Within DFT (PBEsol), O_i^{0} in manganese metavanadate in C2/m, No. 12 (simulation box of 27 atoms) is found to have a total magnetization of the cell of 15 μB and a highest spin magnetic moment among all atomic sites of 3.664 μB.
Within DFT (PBEsol), V_F^{0} (site 3 of 3) in RbKAl2F8 in Cmmm, No. 65 (simulation box of 24 atoms) is found to have a total magnetization of the cell of 1 μB and a highest spin magnetic moment among all atomic sites of 0.027 μB.
Within DFT-LDA, V_C^{0} (site 7 of 8) in SiC4 in R3m, No. 160 (simulation box of 40 atoms) (remark: doubtful) is found to have a total magnetization of the cell of 0.375 μB and a highest spin magnetic moment among all atomic sites of 0.169 μB.
Within DFT (PBEsol), V_Cs^{0} in Cs2LiIrC6N6 in Fm-3m, No. 225 (simulation box of 32 atoms) (remark: doubtful) is found to have a total magnetization of the cell of 0.334 μB and a highest spin magnetic moment among all atomic sites of 0.056 μB.
Within WC, Sn substituting for P (next to 1 Al and 3 Ga) in Ga2AlP2As in P3m1 (25% Sn) (remark: doubtful) is found to have a total magnetization of the cell of 0.306 μB and a highest spin magnetic moment among all atomic sites of 0.074 μB.
Within RPBE+D3, As substituting for Te in InGaSeTe in P-6m2 (1 in 8) (remark: doubtful: the moment doesn't fit the electron count, so bands are partly filled on this k-mesh) is found to have a total magnetization of the cell of 0.548 μB and a highest spin magnetic moment among all atomic sites of 0.037 μB.
Au_Zn in BeZnSe2 in I-42d, No. 122 (1-in-8 replacement) was studied in RPBE (remark: doubtful), where its total magnetization of the cell equals 0.243 μB and its highest spin magnetic moment among all atomic sites equals 0.053 μB.
Mo_Se^{0} (site 1 of 3) in Mo2Se3Te in P3m1, No. 156 (simulation box of 24 atoms) was studied in DFT-LDA, where its total magnetization of the cell equals 2 μB and its highest spin magnetic moment among all atomic sites equals 1.325 μB.